First-principles data

At the PBEsol level, the Fe-Rh-Pd compound FeRh6Pd in #25 (remark: not the ground state) shows an average DOS within approximately ±0.2 eV of the Fermi level of 1.499 states/eV per atom, a spin polarisation of the electronic states near the Fermi level of 9.59 % and a largest local spin magnetic moment μ_spin of 3.005 Bohr magnetons. When unstrained Fe0.5Ni0.5 (alloy, Fm-3m) is measured, the ordered moment is 2.54 μB (single crystal, for Fe, 300 K, disordered, neutron scattering). At the r²SCAN level, L10 NiFe in P4/mmm (+2.25% uniaxial strain along [110], other dimensions held) shows an average DOS within approximately ±0.2 eV of the Fermi level of 0.637 states/eV per atom, an average Fermi velocity of 5.097 10⁵ m/s, a spin polarisation of the electronic states near the Fermi level of -57.22 % and a largest local spin magnetic moment μ_spin of 2.981 Bohr magnetons. According to r²SCAN, the Ca-Nb-Au compound Ca3NbAu4 in #123 has an average DOS within approximately ±0.2 eV of the Fermi level of 0.790 states/eV per atom, a GH of 19.09 GPa, a VRH Young's modulus of 52.70 GPa, an elastic stiffness constant C11 of 84.45 GPa, an elastic stiffness constant C12 of 70.81 GPa and an elastic stiffness constant C13 of 59.98 GPa. According to r²SCAN, the Ni-Zn compound NiZn in #221 (lattice parameters set to NiNb values) has an average DOS within approximately ±0.2 eV of the Fermi level of 0.435 states/eV per atom, an average Fermi velocity of 6.006 10⁵ m/s, a spin polarisation of the electronic states near the Fermi level of 9.65 % and a largest local spin magnetic moment μ_spin of 0.291 Bohr magnetons. According to PBEsol, the Co-Ag-Ti-Al compound CoAg3Ti3Al in #21 (remark: doubtful: the average over energy may be far from the value at the Fermi level itself, and can even change the other way) has an average DOS within approximately ±0.2 eV of the Fermi level of 0.916 states/eV per atom. At the PBEsol level, the Ti-Pt-Al compound TiPt2Al5 in #139 (+1.2% uniaxial strain parallel to [100]) shows an average DOS within approximately ±0.2 eV of the Fermi level of 0.309 states/eV per atom, an E_strained − E_unstrained of 1.205 meV per atom and an axial stress under uniaxial loading (tensile positive) of 2.073 GPa. At the revTPSS level, Nd2FeCoO6 in P4/mmm (at 5 GPa) (remark: doubtful: the cells may be in different spin or electronic states, so their differences needn't come from the stated change) shows an average DOS within approximately ±0.2 eV of the Fermi level of 0.533 states/eV per atom, a spin polarisation of the electronic states near the Fermi level of 0.23 % and a largest local spin magnetic moment μ_spin of 2.844 Bohr magnetons. At the optB88-vdW level, the nickel iridium selenide NiIr2Se4 in #12 (-2.4% uniaxial strain parallel to [001]) shows an average DOS within approximately ±0.2 eV of the Fermi level of 0.736 states/eV per atom. At the r2SCAN+SOC level, Ti3V2N4 in C2/m (at 4 GPa) shows an average DOS within approximately ±0.2 eV of the Fermi level of 0.266 states/eV per atom. At the r²SCAN level, Na2LiNiH6 in Fm-3m shows an average DOS within approximately ±0.2 eV of the Fermi level of 0.240 states/eV per atom, a GH of 32.25 GPa, a VRH Young's modulus of 76.59 GPa, an elastic stiffness constant C11 of 83.27 GPa, an elastic stiffness constant C12 of 19.62 GPa and an elastic stiffness constant C44 of 32.54 GPa. At the LDA level, LaTaSbO6 in #149 shows an average DOS within approximately ±0.2 eV of the Fermi level of 0.460 states/eV per atom. According to mBEEF, the V-Sn compound V2Sn in #139 ((001)-plane biaxial strain: +3%) has an average DOS within approximately ±0.2 eV of the Fermi level of 0.563 states/eV per atom, an average Fermi velocity of 3.183 10⁵ m/s, an E_strained − E_unstrained of 18.86 meV per atom and an average in-plane normal stress (+ tensile, − compressive) of 6.797 GPa. According to PBEsol+SOC, the Pu-Co compound PuCo2 in #227 (remark: doubtful) has an average DOS within approximately ±0.2 eV of the Fermi level of 2.275 states/eV per atom, a largest local spin magnetic moment μ_spin of 4.160 Bohr magnetons and a maximum on-site orbital magnetic moment (absolute value) of 2.048 Bohr magnetons. According to r²SCAN, In3N2As in #119 has an average DOS within approximately ±0.2 eV of the Fermi level of 0.145 states/eV per atom, a GH of 32.77 GPa, a VRH Young's modulus of 88.67 GPa, an elastic stiffness constant C11 of 154.7 GPa, an elastic stiffness constant C12 of 70.48 GPa and an elastic stiffness constant C13 of 87.20 GPa. According to PBEsol, the iron cobalt germanide Fe2CoGe in #216 (uniaxial [001] strain of +2%, laterally clamped) has an average DOS within approximately ±0.2 eV of the Fermi level of 0.562 states/eV per atom, an average Fermi velocity of 3.421 10⁵ m/s, a largest local spin magnetic moment μ_spin of 2.691 Bohr magnetons, an E_strained − E_unstrained of 3.870 meV per atom and an axial stress under uniaxial loading (tensile positive) of 5.115 GPa. At the PBEsol level, the Co-Pd-Au-Sn compound CoPdAu2Sn4 in #12 ((100)-plane biaxial strain: -0.8%) shows an average DOS within approximately ±0.2 eV of the Fermi level of 0.520 states/eV per atom, an E_strained − E_unstrained of 1.494 meV per atom and an average in-plane normal stress (+ tensile, − compressive) of -1.464 GPa. According to PBEsol, the niobium molybdenum silicide Nb5MoSi2 in #115 (lattice parameters set to V5MoSi2 values) has an average DOS within approximately ±0.2 eV of the Fermi level of 0.779 states/eV per atom. According to r²SCAN, the niobium selenide Nb5Se4 in #87 ((110)-plane biaxial strain: +1%) has an average DOS within approximately ±0.2 eV of the Fermi level of 0.521 states/eV per atom, an E_strained − E_unstrained of 2.536 meV per atom and an average in-plane normal stress (+ tensile, − compressive) of 2.052 GPa. According to HSE06, the Mo-Rh compound MoRh5 in #65 has an average DOS within approximately ±0.2 eV of the Fermi level of 0.497 states/eV per atom. According to PBEsol, the strontium copper manganese germanide SrCuMnGe2 in #119 has an average DOS within approximately ±0.2 eV of the Fermi level of 0.521 states/eV per atom, a spin polarisation of the electronic states near the Fermi level of -3.96 %, a largest local spin magnetic moment μ_spin of 3.189 Bohr magnetons, a magnetocrystalline anisotropy K per atom (K > 0 for an easy axis) of -0.007 meV per atom, a Ku of -0.064 MJ/m³ and an element-resolved orbital moment for the most magnetic element of 0.013 Bohr magnetons. According to LDA, Ti2MnPd2CoAl2 in P-4m2 has an average DOS within approximately ±0.2 eV of the Fermi level of 0.626 states/eV per atom. At the OFR2 level, ZnFe3S4 in P-43m (remark: not the ground state; doubtful) shows an average DOS within approximately ±0.2 eV of the Fermi level of 1.031 states/eV per atom. At the mBEEF level, the tin telluride Sn3Te4 in #12 (under an applied pressure of 4.5 GPa) shows an average DOS within approximately ±0.2 eV of the Fermi level of 0.332 states/eV per atom. At the AM05 level, epsilon-dititanium nitride (uniaxial [001] strain of -4.5%, laterally clamped) shows an average DOS within approximately ±0.2 eV of the Fermi level of 0.461 states/eV per atom, an E_strained − E_unstrained of 39.25 meV per atom and an axial stress under uniaxial loading (tensile positive) of -23.98 GPa.